- BaOSrTe (space group P4/nmm): hybrid DFT (HSE06) calculated direct band gap 2.50 eV, calculated E$_g$^SOC 2.26 eV